Calculated properties

Within HSE06, Ga2 Li1 Na1 Te4 in I-4, No. 82 (remark: doubtful: it includes the strain energy of another functional's geometry) is found to have a mixing energy relative to LiGaTe2 and NaGaTe2 in the I-42d structure of 15.82 meV per atom.